Computed values

crystal, symmetry, case, theory, remark, result
ZnHg₂S₃, Cc, -, DFT (PBEsol), -, computed minimum vertical band gap 0.152 eV
In₂Ga₂AsP₂Sb, P2, (100) in-plane biaxial strain of +1%, MS-PBEl, doubtful: the gap is so narrow that the bands may be crossed or inverted, computed minimum vertical band gap 0.056 eV
Hf₂N₂S, Immm, -, hybrid DFT (HSE06), -, computed minimum vertical band gap 3.235 eV
Pb₂CdS₂Se, P-3m1, -, hybrid DFT (HSE06), -, computed minimum vertical band gap 1.274 eV; directionally averaged hole effective mass (harmonic mean) 0.473 m₀
BaZnH₂O₂At₂, Cm, -, hybrid DFT (HSE06), -, computed minimum vertical band gap 3.242 eV
Cd₂GeSe₄, I-42m, (001) in-plane biaxial strain of +1.6%, CAM-B3LYP+SOC, -, computed minimum vertical band gap 4.594 eV
Mg₂PbGeSb₄, I-4, -, DFT (r2SCAN), -, computed minimum vertical band gap 0.353 eV
MgGeP₂O₈, C2/m, +1% [001] uniaxial strain, DFT (PBEsol), -, computed minimum vertical band gap 3.551 eV
Cu₃In₃SiSe₈, P-4, -, GW (G₀W₀@r2SCAN), -, computed minimum vertical band gap 0.925 eV
Cd₄SeTe₃, P3m1, -, hybrid DFT (HSE06), -, computed minimum vertical band gap 1.202 eV
Ba₄SeTe₃, Pmmm, (001) in-plane biaxial strain of -2.4%, hybrid DFT (HSE06), -, computed minimum vertical band gap 2.231 eV
TiSnPtS₆, R3, at 2 gigapascals, r2SCAN0, -, computed minimum vertical band gap 2.425 eV